{"formula": "GaAl₂Bi₃", "sg": "No. 31", "xc": "PET-OMat-S (machine-learned potential)", "formation energy [eV atom⁻¹]": 0.1}